First-principles data

Task: estimate the r2SCAN shifted to the HSE06 gap result for CsSb2F7 (No. 15).
Answer: refractive index at 589 nm (at 41° from c) 1.59, refractive index at 589 nm (along b) 1.63 and refractive index at 589 nm (at 48° from a) 1.68

Task: estimate the r²SCAN result for HfZrTiNi4As4 (No. 6).
Answer: field gradient Vzz (Hf) -8.33 ×10²¹ V/m², field gradient's asymmetry (Hf) 0.61, quadrupole coupling size (Hf) 679 MHz, highest NQR line (Hf) 140 MHz, field gradient Vzz (Zr) 5.55 ×10²¹ V/m² and field gradient's asymmetry (Zr) 1

Task: estimate the r2SCAN+rVV10 result for CsYTiS4 (P21/m).
Answer: field gradient Vzz (Ti) -3.15 ×10²¹ V/m², field gradient's asymmetry (Ti) 0.68, quadrupole coupling size (Ti) 18.8 MHz and highest NQR line (Ti) 3.84 MHz

Task: estimate the r²SCAN result for calcium platinum silicide (CaPtSi) (No. 198).
Answer: permittivity at 633 nm (ε1) 2.2 and permittivity at 633 nm (ε2) 25